* monoclinic Y2Sc2AlN5 (C2/m): r2SCAN+rVV10 E_f -1.86 eV per atom
* ScPd6Sn2 (P-62m): HSE06 hybrid DFT (remark: doubtful: it includes the strain energy of another functional's geometry) E_f -0.82 eV per atom
* rhombohedral ordered Cd0.8Hg0.2S0.2Te0.8 (R3m): DFT-LDA (remark: doubtful: it includes the strain energy of another functional's geometry) E_f -0.33 eV per atom
* monoclinic ZrSnS4 (Cm), freestanding sheet, thickness 1 layer: r2SCAN+SOC (remark: doubtful: it includes the strain energy of another functional's geometry) E_f -1.09 eV per atom